First-principles data

At the PBE level, Hf2ZrSnO8 [Cmmm] (at 6 GPa) shows an electron effective mass of 0.62 m_0.

At the AM05 level, CdZnTe2 [P-4m2] shows an electron effective mass of 0.07 m_0.